DFT results

At the HSE06 on r2SCAN geometries level, an O atom (neighbours Ga at 1.82 Å (which has 4 O), In at 2.13 Å (3 O), In at 2.20 Å (6 O); 2.95 Å from the defect) at an O vacancy holding one H (charge -1; as H on metal; the missing O was bonded to 2 In and 1 Zn; nearest metals Zn at 1.7 Å, In at 1.7 Å, In at 2.3 Å, Zn at 3.2 Å and In at 3.3 Å) in InGaZnO4 (amorphous, low density, 5.53 g/cm³) (remark: such values missed their lab check; a learned potential made the glass; metals trap two of the electrons, and in HSE06 such forms are almost never as stable as charge +1) shows a ¹⁷O quadrupole coupling constant (C_Q) of 5.83 MHz and a quadrupole asymmetry parameter η of 0.32.
At the r2SCAN+rVV10 level, the etch step (*N)2SiF2 + HF(g) + H2O(g) → (*N)SiF3 + *NH + H2O(g) (HF breaking the Si-N back bond, with H2O as the proton's relay; once the site has reacted with 1 HF) on a-Si3N4 with coverages of 4.3 nm⁻² for F and 4.3 nm⁻² for NH (1.16 nm² slab cell, reaction at the Si with starting bonds of 1.58 and 1.58 Å to F and 1.72 and 1.74 Å to N, of which the 1.72 Å one is cleaved) (remark: its edge-sharing tetrahedra may be unusually reactive; one patch of a glass that a learned potential made; one site of one small amorphous model; the surface is metastable, as it has a lower form) shows a highest occupied energy level of the slab relative to vacuum after the reaction step and removal of any gaseous product of -6.06 eV, an E_LUMO of the reacted slab (E_vac = 0, any gas product removed) of -1.87 eV and a change in supercell dipole along the outward surface normal, from the pre-reaction surface to the post-reaction surface free of gaseous products of 0.14 e Å.
At the r²SCAN level, a Ga atom (neighbours O at 1.80, 1.83 and 1.85 Å; nearest metal Ga at 2.89 Å; 2.4 Å from the defect) with the most spin in its sphere at an O vacancy holding one H (charge 0; as H on metal; the missing O was bonded to 3 Ga; nearest metals Ga at 1.8 Å, Ga at 1.8 Å, Ga at 2.4 Å, Ga at 3.4 Å and Ga at 3.5 Å) in amorphous In-Ga-O with In:Ga = 1:5 (remark: not checked against measurements; a learned potential made the glass; this method's Ga and In couplings were 30 to 70% too small in two measured radicals; the isotropic part lacks core polarization; this form is never the stable one in HSE06) shows an isotropic average Tr(A)/3 of the ⁶⁹Ga hyperfine tensor of 1089 MHz, a smallest-magnitude principal component of the ⁶⁹Ga HFC tensor of 1024 MHz, a principal ⁶⁹Ga hyperfine coupling constant of intermediate magnitude of 1026 MHz and a ⁶⁹Ga hyperfine coupling Azz (largest-magnitude principal value) of 1218 MHz.
According to r²SCAN, a Zn atom (bonded to 4 O at 1.93 to 2.00 Å) (the higher in coupling of 2 such) in a-In–Ga–Zn–O with cation ratio In:Ga:Zn = 4:2:3 (quenched, defect-free, sample ID 3) (remark: such values missed their lab check; a learned potential made the glass) has a nuclear quadrupole coupling constant C_Q of ⁶⁷Zn of 12.9 MHz and a quadrupole asymmetry parameter η of 0.63.
According to ωB97M-V//ωB97X-D3(BJ), gaseous La(OH) (name: hydroxolanthanum) (remark: not a one-electron transition, so may not be a spectrum's first strong band) has a La 6s contribution to the hole orbital after ionisation without geometry relaxation of 87 %, a La 5d contribution to the hole orbital after ionisation without geometry relaxation of 9 % and a root-mean-square orbital radius r_rms of the electron removed by vertical ionization of 2.4 Å.
According to r2SCAN ΔSCF on r2SCAN+rVV10 geometries, an Al atom (bonded to O and 2 C, and to O of the surface) of intact adsorbed AlMe2(OiPr) on Mo(110)-(2×1)-O (θ = 1/2, 3-fold hollow sites) (surface coverage 0.89 nm⁻²) (remark: not checked against measurements; at best metastable, as a reacted form is lower) has a core-level Al 2p3/2 binding-energy shift (relative to Al bonded to O and 2 C in gaseous AlMe2(OiPr), after adding the adsorbate-free surface's work function) of -1.15 eV, an initial-state part of the Al 2p3/2 shift (relative to Al bonded to O and 2 C in gaseous AlMe2(OiPr), after adding the adsorbate-free surface's work function) of 0.83 eV and a final-state (screening) part of the Al 2p3/2 shift (relative to Al bonded to O and 2 C in gaseous AlMe2(OiPr), after adding the adsorbate-free surface's work function) of -1.98 eV.
According to r2SCAN-D4//ωB97X-D3(BJ), the gas-phase DEA reaction SiHF2I + e⁻ → SiHF2⁻ + I (remark: not checked against measurements) has a thermodynamic threshold energy at 0 K of 1.76 eV.
According to r²SCAN, W on Cd's site in zinc-blende CdS (space group F-43m) has a Q_Bader(W), q = +4 of 1.91 e, a Q_Bader(W), q = +3 of 1.79 e and a Q_Bader(W), q = +2 of 1.64 e.
According to optB88-vdW//r2SCAN+rVV10, an inhibitor layer of FC6H4NH2 (bound by FC6H4NH2 → C6H5NF* + H*, opening a bond of the surface) on SiOCH model surface of methylated a-SiO2 (2.8 Si-CH3/nm², 1.4 OH/nm²) (1.45 nm² surface unit cell) (remark: r2SCAN+rVV10 missed its lab check on layers' densities and losses; one patch of a glass that a learned potential made; the slab may have a lower form; this layer may not form) has a saturation coverage, until sites run out or further molecules gain over 0.7 eV less than the first of 3.4 molecules per nm².
According to rev-vdW-DF2 with HSE06 band edges, lanthanum on the hafnium site in hafnium silicate (space group #141) (each chemical potential set to the energy per atom of the pure element) (remark: not checked against measurements) has a defect formation energy with EF halfway between the VBM and CBM of 1.93 eV and a stable charge state q at midgap EF of -1 e.
According to HSE, indium on the hafnium site paired with the oxygen vacancy in monoclinic hafnium oxide (space group #14) (charge -2, spin 1/2, on the O site with 3 Hf at a mean 2.08 Å, about C1 symmetry, nucleus: Hf with 6 O at 2.10 to 2.24 Å, with the most spin) (remark: hardly checked against measurements for such a metal; the orbital term is left out, and may be large; the isotropic part lacks core polarization) has a smallest-magnitude principal value of the ¹⁷⁷Hf hyperfine tensor of -11.4 MHz, a ¹⁷⁷Hf A-tensor eigenvalue of intermediate magnitude of -29.3 MHz and a principal component of A(¹⁷⁷Hf) with the largest absolute value of -46.2 MHz.
At the LAK + Boltzmann transport with a constant mean free path level, LaNi2In (space group #51) (r2SCAN-relaxed structure, b < a < c) (remark: not checked against measurements) shows a three-axis average of the transverse orbital MR at a field-mean free path product of 100 T nm of 2.3 %, a three-axis average of the transverse orbital MR at a field-mean free path product of 1000 T nm of 54 %, a three-axis-averaged longitudinal orbital magnetoresistance at Bλ = 100 T·nm of 1.0 % and a three-axis-averaged longitudinal orbital magnetoresistance at Bλ = 1000 T·nm of 19 %.
According to ωB97M-V/SMD//B3LYP-D4 with no outer waters, the aqueous [WO2Cl2(OH)(H2O)]⁻ ion (distorted octahedron, spin multiplicity 1) has an energy of the highest occupied molecular orbital of -9.865 eV, a LUMO energy (may be a diffuse state) of 0.259 eV, a continuum solvation energy of -260.3 kJ/mol and a dipole moment relative to the centre of mass of 7.20 D.
According to GGA-PBEsol, Ti-site-substituted CaTiO3 in the perovskite structure (2 Hf per 8 f.u.) (constant-strain, single-domain values at 0 K for one stress-free quasirandom P21 structure, pseudocubic axes ordered a ≤ b ≤ c) (remark: the same calculation in r2SCAN+rVV10 missed its lab check; r2SCAN+rVV10 overestimates undoped CaTiO3's permittivity) has a large-signal permittivity along a over ±1 MV/cm of 130, a ΔPa at E = 1 MV/cm of 11.39 μC/cm2 and a stored energy density ∫E dP from 0 to 1 MV/cm along a of 3.30 J/cm³.
According to PBEsol on HSE06 geometries, fluorine on the carbon site paired with a nitrogen interstitial defect in 4H-silicon carbide (4H polytype, charge +1, spin 1/2, on the hexagonal site of C, about Cs symmetry, nucleus: Si with 1 N at 1.78 Å and 3 C at 1.86 to 1.87 Å, 1.78 Å from the atom with the most spin) (remark: a lower, rearranged state exists) has a net unpaired spin inside the atomic Voronoi polyhedron of 0.008 electrons.
At the ωB97M-V//ωB97X-D3(BJ) level, the gas-phase dissociation IrOCl → IrO + Cl (remark: not checked against measurements; a ground state's spin is unsure) shows a D_0 of 4.00 eV.
According to HSE06 on r2SCAN geometries, the antiphase domain boundary on (112) in aluminum antimonide (space group #216) (arithmetic mean for a pair of non-equivalent boundaries) (remark: not checked against measurements; the two boundaries charge each other, so it depends on their spacing) has a planar fault energy of 593 mJ/m².
According to B3LYP-D4/C-PCM, the oxidative reaction of CH3C(O)OOH with the Si–Si linkage of the silicon model cluster SiH(OH)2–SiH3 in aqueous medium (microsolvated by 3 additional H2O, c(etchant) = 1 mol/L, oxidation in multiple steps) (remark: this method missed its lab check) has a free energy rise between the two structures that determine the ωB97M-V barrier (25 °C) of 65.2 kJ/mol.
According to r2SCAN+rVV10//rev-vdW-DF2, the reaction AlCpI2* → AlI2* + (Cp)* on Al-terminated Al3Ta(110) (remark: the same calculation in rev-vdW-DF2 missed its lab check) has a reaction barrier measured from the adsorbed reactant of 0.50 eV and an apparent activation energy relative to the gas-phase reactant of -2.08 eV.
According to r2SCAN+rVV10, a Zr atom (bonded to 4 N, and to O of the surface) of intact adsorbed Zr(NMe2)4 on hydroxylated α-Al2O3(0001), with 15.3 bridging OH per nm² (coverage 0.73 per nm²) has a shortest Zr–N bond length of 2.09 Å, a d_max(Zr–N) of 2.13 Å, an adsorbate–substrate bond distance d(Zr–O) of 2.49 Å and a height relative to the topmost heavy atom of the surface before adsorption of 2.6 Å.
According to PBEsol on r2SCAN geometries, an Ti atom dissolved interstitially in amorphous TaN (starting positions at the largest voids, after relaxation, mean over sites) (remark: the same calculation in r2SCAN missed its lab check; a learned potential made the glass; single hops understate the barrier to diffusion) has an Em of the easiest single hop of 1.64 eV and an E_sol(TS) of the lowest-barrier hop, ref. bulk Ti of 0.19 eV.
At the LAK on r2SCAN geometries level, an O atom (bonded to 2 In and 1 Ga at 1.83 to 2.10 Å) in amorphous In-Ga-Zn oxide (In:Ga:Zn = 10:1:1) (defect-free, quenched sample 1) (remark: such values missed their lab check; a learned potential made the glass) shows a ¹⁷O quadrupole coupling constant (C_Q) of 4.49 MHz.
At the DFT-LDA level, O-deficient, Yb-doped monoclinic HfO2 (P21/c), 12.5% of cation sites holding Yb and 3.12% of O sites empty for charge neutrality (zero stress, one Hf28Yb4O62 special quasirandom structure (SQS)) shows an average low-frequency dielectric constant at constant strain of 16.6, a smallest principal component of the clamped static dielectric tensor of 14.1, an intermediate principal static dielectric constant at constant strain of 17.0 and a highest principal static relative permittivity at constant strain of 18.6.
According to ωB97M-V//ωB97X-D3(BJ), the gas-phase dissociative electron attachment e⁻ + BMe2(iPr) → BMe(iPr) + CH3⁻ (remark: not checked against measurements) has a thermodynamic threshold energy at 0 K of 4.43 eV.
At the ωB97M-V//ωB97X-D3(BJ) level, the gas-phase electron-impact dissociative ionization e + NiCl2(C2H4) → NiCl2⁺ + C2H4 + 2e (remark: not checked against measurements; a ground state's spin is unsure; spin-contaminated) shows a thermodynamic threshold energy at 0 K of 11.98 eV.
At the r²SCAN level, the fcc Cu(111) / 3 Cl atoms per nm² / fcc Cu(111) junction (listed from the bottom up, close-packed rows parallel, the two leads aligned) (remark: an idealized interface) shows a net Bader charge of the Cl normalized to interface area of -1.8 e/nm².
At the one-shot HSE06 on r2SCAN+rVV10 orbitals and geometries level, a free-standing (-101) slab of monoclinic (P21/c) Hf0.5Zr0.5O2 with 16 cation layers (interleaved Hf and Zr atomic planes, adsorbate-free) (remark: this method missed its lab check; the k-mesh can miss a band edge) shows an ionization energy from the bulk VBM averaged over both surfaces of 7.62 eV.
According to r2SCAN+rVV10, a 3-layer stack of WS2 in AbA BcB AbA stacking (sites lettered from the bottom, anions in capitals) (remark: not checked against measurements) has an interlayer binding energy Eb per interface of 22.02 meV/Å².
At the r2SCAN+rVV10 level, potassium on the molybdenum site in 2H-molybdenum disulfide shows a Q_Bader(K), q = 0 of 0.66 e, a Q_Bader(K), q = -2 of 0.62 e and a Q_Bader(K), q = -3 of 0.61 e.
At the r2SCAN-D4//ωB97X-D3(BJ) level, the gas-phase dissociation ZrMeF3 → ZrF3 + CH3 (remark: not checked against measurements) shows a D_0 of 2.97 eV.
According to rev-vdW-DF2, the decomposition of the SiN adsorbate to N and Si adatoms on silicon-terminated tetragonal WSi2(112) (remark: the saddle has no imaginary mode on a rigid slab) has a nitrogen-silicon distance in the activated complex (bond being broken) of 2.46 Å, a net adsorbate charge at the transition state from Bader analysis of -1.69 e and a change in forward activation energy on including zero-point energy of -0.02 eV.
According to HSE, a vacant O site with 2 N occupying 2 adjacent O sites, near the amorphous Al2O3/amorphous InGaZnO4 interface (0.2 Å deep in a-InGaZnO4, measured from interface 1) (remark: one site in one model; the defect moves or rebonds away from this site) has an integrated spin density in charge state +2 of 0.00 μ_B.